formula, symmetry, case, theory, remark, result
La₂C₂N₄ClF, Pm, -, DFT (PBEsol), -, CBM effective mass 2.19 m_0
Na3Sr3La3O2F16, P1, far pair, DFT (r2SCAN), -, calculated widest gap in the density of states around E_F 3.962 eV; calculated HOMO-LUMO gap 1.679 eV
Ta3B2, P4/mbm, "Se substituting for B, 1 in 12", hybrid DFT (HSE06), doubtful: it includes the strain energy of another functional's geometry, substitution energy E_sub 2.15 eV
ScMnFe₂C (scandium manganese iron carbide), P4/mmm, -, hybrid DFT (HSE06), -, electronic DOS in a window of about ±0.4 eV centered on the Fermi energy 0.344 states/eV per atom; near-E_F spin polarization -15.22 %; highest spin moment of any atom 3.137 Bohr magnetons
BaScP2O8, P-3m1, "neutral O vacancy (3-fold site), 36-atom cell, from the pure elements", DFT (PBEsol), -, formation energy 0.76 eV
Ca₂RhNi₃Sb₄ (calcium rhodium nickel antimonide), P4̄m2, "point defect Sb_Ca⁰, 30-site supercell, all Δμ = 0 relative to the elemental phases", DFT (r2SCAN), -, formation energy 2.55 eV
AlGaNAs, P222₁, "point defect v_As⁰, 32-site supercell, all Δμ = 0 relative to the elemental phases", DFT (PBEsol), -, formation energy -0.37 eV
Ta2NbMoSe8, P-6m2, "Sb substituting for Nb, 1 in 4", DFT (r2SCAN), "doubtful: the cells may differ in a second way, such as a distortion that only some of them made, so their differences needn't come from the stated change", electronic DOS in a window of about ±0.4 eV centered on the Fermi energy 0.432 states/eV per atom